First-principles data

We ran PBEsol on ordered Zr0.5Ti0.5O2 in Cm (+1.2% biaxial strain in the (010) plane) and found that its V/N is 13 Å³ per atom.
When Sn4Na9 in Cmcm (+4.5% shear strain between [010] and [001]) is calculated with PBE, the mean distance to the closest neighbouring atom is 3.150 Å, the shortest center-to-vertex distance in the Sn coordination polyhedron is 2.847 Å and the maximum distance from Sn to its first-shell neighbors is 3.435 Å.
We ran optB88-vdW on Sr2TiSnO6 in I4/m (-1.5% biaxial strain in the (100) plane) (remark: doubtful) and found that its average electron effective mass is 0.58 m_0.
We ran rVV10 on ZrTaW2N4 in R-3m (remark: doubtful: it includes the strain energy of another functional's geometry) and found that its ΔH_f is -0.5 eV atom⁻¹.